Within DFT (r2SCAN), Y₆RhAu₅ [Immm] is found to have a CIELAB lightness L* of 67, a CIELAB a* of 6, a CIELAB yellow-blue coordinate b* of 5 and a metric chroma C*_ab of 8.

Within DFT (r2SCAN), Ag₂Cr₂GeS₆ [C2/m] is found to have a calculated bandgap energy of 1.47 eV.

Lu(NO₃)(OH)₂ [P2₁] was studied in r²SCAN+rVV10, where its hole effective mass along the a axis equals 7.3 m₀, its hole effective mass along [010] equals 8.0 m₀ and its effective mass of holes along c* equals 23 m₀.

RhPdGe₂ [P2₁/m] was studied in DFT (r2SCAN), where its average Bader volume per Rh atom equals 16.6 Å^3, its average Bader volume per Pd atom equals 17.0 Å^3 and its average Bader volume per Ge atom equals 14.4 Å^3.

Y5Ga2Bi2 [Cmce] was studied in r²SCAN+rVV10, where its modulus of elasticity in shear equals 35.1 GPa, its Young's modulus (Y) equals 89.2 GPa, its Poisson's ratio ν equals 0.27, its mass per unit volume equals 6.78 g/cm^3, its bulk modulus B equals 64.7 GPa and its A^U equals 0.75.

Within DFT (r2SCAN), SiO₂ [Cm] is found to have a ΔE_f of -3.00 eV atom⁻¹. As measured, SiO2 (low quartz (α-quartz), P3121) has a formation enthalpy of -910.9 kJ/mol (298 K).

Within DFT (r2SCAN), HfAu₄In [C2/m] is found to have a CIELAB lightness L* of 82, a CIELAB a* of 0.00, a CIELAB yellow-blue coordinate b* of 3 and a metric chroma C*_ab of 3.

Within r²SCAN+rVV10, MgSn₃Br₂Cl₆ [C2/m] is found to have a magnitude of e²qQ/h at the Br site of 130 MHz and a highest nuclear quadrupole resonance frequency of bromine of 70.3 MHz.

LaZnBiO [P4/nmm] was studied in DFT (r2SCAN), where its r2SCAN band gap without spin-orbit coupling equals 0.21 eV.

Ag₂SnGeS₄ [Ama2] was studied in r²SCAN shifted to the HSE06 gap, where its long-wavelength refractive index equals 2.73, its ε_∞ equals 7.46, its optical constant n at 589 nm equals 3.04, its Δn (long-wavelength limit) equals 0.114, its optical anisotropy Δn (589 nm) equals 0.224 and its direct optical absorption onset E_onset at 1 μm⁻¹ equals 2.39 eV.

VRh₄Ge₂ [R-3m] was studied in DFT (r2SCAN), where its DOS at E_F equals 0.26 per eV per atom.

LiMnSb [P4/nmm] was studied in DFT (r2SCAN), where its electron density-of-states effective mass equals 1.2 m₀, its N_C (300 K) equals 3.2e+19 cm^-3, its CB1–CB2 separation within the CBM spin channel equals 0.00 eV, its hole mass equals 0.77 m₀, its m_dh* equals 1.7 m₀ and its effective density of states at the valence band edge at 300 K equals 5.8e+19 cm^-3.

KSb(NO₃)F₃ [Pbca] was studied in DFT (r2SCAN), where its average Bader volume per K atom equals 19.7 Å^3, its average Bader volume per Sb atom equals 17.4 Å^3, its average Bader volume per N atom equals 5.6 Å^3, its average Bader volume per O atom equals 14.6 Å^3 and its average Bader volume per F atom equals 17.0 Å^3.

YCoGe₃ [I4mm] was studied in DFT (r2SCAN), where its Y 4d projected DOS at the Fermi level (states/eV per Y atom) equals 0.24, its Co 3d projected DOS at the Fermi level (states/eV per Co atom) equals 0.52, its Ge 4s projected DOS at the Fermi level (states/eV per Ge atom) equals 0.042 and its Ge 4p projected DOS at the Fermi level (states/eV per Ge atom) equals 0.18.

Within r²SCAN shifted to the HSE06 gap, K₂Ni₂NpS₄ [C2/m] is found to have a calculated blueshift of the absorption onset from the bandgap of 0.18 eV, a direct optical absorption onset E_onset at 10 μm⁻¹ of 1.95 eV and an ideal solar cell efficiency η (thickness L = 0.5 μm, direct absorption) of 22.4 %.

Within r²SCAN+rVV10, Mn2CrSe6 [C2/m] is found to have a plasma frequency of 2.16 eV, an rms Fermi velocity ⟨v_F²⟩^(1/2) of 3.77 ×10⁵ m/s, a product of electrical resistivity ρ and carrier mean free path λ of 42.6 ×10⁻¹⁶ Ω m², a smallest intraband plasma frequency of 1.52 eV, a largest intraband plasma frequency of 2.71 eV and a ρ_0λ along the best axis of 26.2 ×10⁻¹⁶ Ω m².

Sr8ON4 [F-43m] was studied in r²SCAN+rVV10, where its electron density-of-states effective mass equals 2.1 m₀, its N_C (300 K) equals 7.5e+19 cm^-3, its energy separation between the two lowest conduction bands equals 0.49 eV, its hole mass equals 1.0 m₀, its m_dh* equals 3.1 m₀ and its effective density of states at the valence band edge at 300 K equals 1.4e+20 cm^-3.

Within DFT (r2SCAN), Sc₂ZrIr₃ [Cmmm] is found to have a position of the reflectivity dip of 450 nm and a reflectivity at the bottom of the spectral dip of 39 %.

Tl3Ge2Br2Cl5 [I4/mmm] was studied in r²SCAN+rVV10, where its distance to the convex hull equals 46 meV atom⁻¹, its cohesive energy E_c equals 3.04 eV atom⁻¹, its mass per unit volume equals 5.19 g/cm^3 and its formation enthalpy with spin-orbit coupling equals -0.933 eV atom⁻¹.

Mg₆IrIn₂ [Immm] was studied in DFT (r2SCAN), where its minimum Mg–Ir interatomic distance equals 2.80 angstrom and its minimum Mg–In interatomic distance equals 2.81 angstrom.

Sr₃PdAs₄ [Immm] was studied in r²SCAN+rVV10, where its reflectivity (450 nm) equals 33 %, its reflectivity (550 nm) equals 32 %, its reflectivity (633 nm) equals 33 % and its reflectivity (650 nm) equals 33 %.

Within DFT (r2SCAN), Sc₈Hf [I4/mmm] is found to have a plasma frequency of 1.87 eV, an rms Fermi velocity ⟨v_F²⟩^(1/2) of 1.63 ×10⁵ m/s, a product of electrical resistivity ρ and carrier mean free path λ of 26.1 ×10⁻¹⁶ Ω m², a smallest intraband plasma frequency of 1.54 eV, a largest intraband plasma frequency of 2.39 eV and a ρ_0λ along the best axis of 16.2 ×10⁻¹⁶ Ω m².

AgIn3Bi2 [Cmcm] was studied in r²SCAN+rVV10, where its imaginary part of the interband dielectric function at 3 eV equals 13 and its imaginary part of the interband dielectric function at 5 eV equals 2.5.

Within r²SCAN+rVV10, La₄N₂Te₂S [C2/m] is found to have a ∂E_g/∂p of -43.9 meV/GPa, a calculated derivative of the band gap with respect to ln V of 2.51 eV, a calculated volume deformation potential of the minimum direct band gap of 2.51 eV and a bulk modulus B of 57.2 GPa.